Compound & Symmetry & Case & Method & Remark & Result \\
\hline
LuInSn$_2$ & P4/nmm & +1.5% [110]/[001] shear strain & r²SCAN & - & average nearest-neighbor distance 3.114 Å; minimum first-shell distance around Sn 3.111 Å; d$_{max}$ from Sn to its first coordination shell 3.494 Å \\
stannous bromide & Pnma & ε = +3% along [001], all other strain components zero & r2SCAN+rVV10 & - & average nearest-neighbor distance 2.806 Å; minimum first-shell distance around Sn 2.770 Å; d$_{max}$ from Sn to its first coordination shell 3.767 Å \\
WRu$_2$Zn & P4/mmm & lattice parameters set to WCo$_2$Zn values & GGA-PBEsol & - & average nearest-neighbor distance 2.499 Å; average Ru-site bond length (12 nearest neighbors) 2.581 Å \\
CaAuO$_2$ & Cmmm & - & r²SCAN & doubtful: two programs disagree under PBEsol & average nearest-neighbor distance 2.157 Å \\
Pd$_4$Ag$_3$Sn$_2$ & C2/m & lattice parameters set to Pd$_4$Cu$_3$Sn$_2$ values & GGA-PBEsol & - & average nearest-neighbor distance 2.666 Å; average Ag-site bond length (12 nearest neighbors) 2.757 Å \\
CsFe$_2$P$_2$ & I4/mmm & lattice parameters set to CsFe$_2$As$_2$ values & GGA-PBEsol & - & average nearest-neighbor distance 2.480 Å; average P-site bond length (4 nearest neighbors) 2.176 Å \\
ordered Ga$_{0.625}$Al$_{0.375}$As & R3m & ε = +1% along [11-20], all other strain components zero & r²SCAN & - & average nearest-neighbor distance 2.459 Å; minimum first-shell distance around As 2.455 Å; d$_{max}$ from As to its first coordination shell 2.471 Å \\
dinickel germanide & P4/nmm & (001) biaxial strain, ε$_∥$ = +2%, ε$_⊥$ = 0 & r²SCAN & - & average nearest-neighbor distance 2.339 Å; minimum first-shell distance around Ni 2.319 Å; d$_{max}$ from Ni to its first coordination shell 2.727 Å \\
Cs$_2$MgGe & Cmcm & lattice parameters set to Cs$_2$MgPb values & r²SCAN & - & average nearest-neighbor distance 3.373 Å; average Ge-site bond length (2 nearest neighbors) 2.645 Å \\
Sb$_8$S$_9$ & R-3m & ε = -2.4% along [1-100], all other strain components zero & r2SCAN+D3(BJ) & - & average nearest-neighbor distance 2.695 Å; minimum first-shell distance around S 2.622 Å; d$_{max}$ from S to its first coordination shell 2.878 Å \\
MgZn5Se2Te4 & P3m1 & +2.25% uniaxial strain along [1-100], other dimensions held & HSE06 & - & average nearest-neighbor distance 2.597 Å; minimum first-shell distance around Te 2.651 Å; d$_{max}$ from Te to its first coordination shell 2.809 Å \\
ordered InAs$_{0.5}$P$_{0.5}$ & P4/mmm & +0.75% [001]/[110] shear strain & r²SCAN & - & average nearest-neighbor distance 2.792 Å; minimum first-shell distance around P 2.792 Å; d$_{max}$ from P to its first coordination shell 2.811 Å \\
Sn$_2$PtS$_3$Se$_3$ & P3m1 & (0001) biaxial strain, ε$_∥$ = +1.6%, ε$_⊥$ = 0 & HSE06+D3 & - & average nearest-neighbor distance 2.565 Å; minimum first-shell distance around Se 2.493 Å; d$_{max}$ from Se to its first coordination shell 2.680 Å \\
Cs$_2$La$_2$Bi$_2$S & I4/mmm & lattice parameters set to Cs$_2$Lu$_2$Bi$_2$S values & r²SCAN & - & average nearest-neighbor distance 3.145 Å; average La-site bond length (2 nearest neighbors) 2.590 Å \\
AlCuS$_2$ & R-3m & lattice parameters set to ScCuS$_2$ values & HSE06 & - & average nearest-neighbor distance 2.309 Å; average Al-site bond length (6 nearest neighbors) 2.539 Å \\
titanium(IV) sulfide & - & 2D sheet & r²SCAN & - & average nearest-neighbor distance 2.424 Å; vertical distance between the top and bottom atoms 2.805 Å; a-axis length 3.425 Å; average Ti-site bond length (6 nearest neighbors) 2.424 Å \\